Computed values

When HfNb2TiO8 [Pmm2] is calculated with optB88-vdW, the magnetization M is 0.0 μB per atom.
We ran optB88-vdW on CdZnSeTe [#160] (-3.6% (10-10) biaxial strain) (remark: without LO-TO splitting) and found that its ω_max(Γ) is 213 cm⁻¹.